Calculated properties

BLiO3Sr [P21/c]
functional: rev-vdW-DF2
calculated largest energy gap near the Fermi level: 4.434 eV
calculated energy separation between the highest filled and lowest empty states: 4.434 eV
measured: BLiO3Sr (P21/c): optical gap 5.81 eV (powder, sol-gel phosphor host, Gd-doped samples studied, diffuse reflectance)